First-principles data

tetragonal Ni18MnO20 [No. 139]
functional: Boltzmann equation in r²SCAN+U
mean phonon Γ/ω at 300 K (r2SCAN+U BTE): 1.40 %

orthorhombic LaMoO3 [No. 62], temperature: 300
functional: Boltzmann equation in r²SCAN+U
mean phonon Γ/ω at 300 K (r2SCAN+U BTE): 2.20 %
relative contribution of phonon coherences to the lattice thermal conductivity at 300 K (BTE, r2SCAN+U): 7.15 %